First-principles data

unmodified tungsten (110), ordered monolayer of the sulfonic acid C6H6O3S (R-SO3H → RSO3* + ½ H2, R = phenyl), 4.72 molecules per nm², 2 per cell by rev-vdW-DF2 (remark: this kind of calculation missed its lab check) -> z<sub>max</sub>(molecules) − z<sub>max</sub>(uncoated surface), excluding H atoms 7.2 Å
unmodified ruthenium (0001), ordered monolayer of the carboxylic acid C13H23F3O2 (R-COOH → RCOO* + ½ H2, R = 12,12,12-trifluorododecyl), 4.54 molecules per nm², 2 per cell by rev-vdW-DF2 (remark: this kind of calculation missed its lab check) -> z<sub>max</sub>(molecules) − z<sub>max</sub>(uncoated surface), excluding H atoms 15.9 Å
unmodified copper (100), ordered monolayer of the carboxylic acid C13H26O2 (R-COOH → RCOO* + ½ H2, R = dodecyl), 4.51 molecules per nm², 2 per cell by rev-vdW-DF2 (remark: this kind of calculation missed its lab check) -> z<sub>max</sub>(molecules) − z<sub>max</sub>(uncoated surface), excluding H atoms 15.1 Å
bare anatase TiO2(101), ordered monolayer of the phosphonic acid C10H6F17O3P (R-PO(OH)2 → RPO3H* + H*, R = 1H,1H,2H,2H-perfluorodecyl, H* on a surface anion), 2.58 molecules per nm², 1 per cell by rev-vdW-DF2 (remark: this kind of calculation missed its lab check) -> z<sub>max</sub>(molecules) − z<sub>max</sub>(uncoated surface), excluding H atoms 12.0 Å